First-principles data

CsCl-type rubidium bromide [#221], at the lattice parameters of CsBr; WC; calculated Eg: 3.70 eV [measured: unstrained RbBr (NaCl structure, Fm-3m): band gap 7.2 eV]
beta-lead fluoride; DFT (PBE) (remark: doubtful); hole conductivity effective mass (directional harmonic mean): 5.384 m_0